{"compound": "gaseous TiH(vinyl)3⁻", "system": "doublet, rearranged, anion of: hydridotrivinyltitanium", "method": "ωB97X-D3(BJ)", "Hirshfeld charge on the Ti atom [e]": 0.35, "Hirshfeld spin population on the Ti atom": 0.87}